GGA-PBEsol gives GaAlB$_2$As$_4$ [Imm2] an energy relative to the Amm2 order of 34.20 meV/atom.
rev-vdW-DF2 gives InSbTe$_3$ [Cmm2] a density of states within about 0.4 eV of the Fermi level of 0.390 states/eV per atom and an energy relative to the Cmc21 order of 20.64 meV/atom.
SevenNet-l3i5 (machine-learned potential) gives IrGe$_4$ [P3$_1$21] (+2% uniaxial strain along [11-20], other dimensions held) an energy relative to the unstrained cell of 2.821 meV/atom and a uniaxial stress, positive in tension of 2.458 GPa.
LDA predicts that Sc$_2$CuAl$_3$ [P3m1] (on the lattice of Sc2CuGa3) has a density of states within about 0.2 eV of the Fermi level of 0.417 states/eV per atom.
PBEsol+DMFT predicts that Au$_2$Co$_2$TeO$_6$ [C2/m] has a largest lasting moment of a d shell in the paramagnet of 2.873 μB and a largest instantaneous moment of a d shell of 2.899 μB.
PET-OMAD-S+D3(BJ) (machine-learned potential) predicts that C$_7$H$_5$P [Pc] (remark: doubtful: it relaxed to a cell whose proportions differ from the given one's by over 8%) has a formation energy of 0.30 eV/atom.
TASK gives HgO [P3221] (+2% uniaxial strain along [11-20]) an electron effective mass of 1.12 m_e.
GGA-PBEsol predicts that ScWMo$_4$ [C2/m] has a volume of 15.9 Å³/atom.
GGA-PBEsol predicts that LiCoN [Pmn2$_1$] (+4.5% biaxial strain in the (010) plane) has a reflectance at 589 nm of 59.44 %, a refractive index at 589 nm of 2.845, an extinction coefficient at 589 nm of 3.643, a refractive index at 193 nm of 1.404 and an extinction coefficient at 193 nm of 1.643.
PET-OMat-S (machine-learned potential) gives In$_7$GaAs$_4$P$_4$ [Pm] a shear modulus (Hill average) of 29.22 GPa, a Young's modulus (Hill average) of 74.18 GPa, a Poisson's ratio (Hill average) of 0.269, a Vickers hardness (empirical estimate) of 4.412 GPa, a longitudinal speed of sound in a polycrystal of 4.330 km/s and a transverse speed of sound in a polycrystal of 2.433 km/s.
GGA-PBEsol gives TiMnCo$_4$ [F-43m] (+1.5% biaxial strain in the (001) plane) an energy relative to the unstrained cell of 4.396 meV/atom and a mean in-plane stress, positive in tension of 3.944 GPa.
r²SCAN gives Sc$_5$Ag$_4$In [P4/mmm] (+2.25% biaxial strain in the (001) plane) a strain normal to the (001) plane of -2.756 %.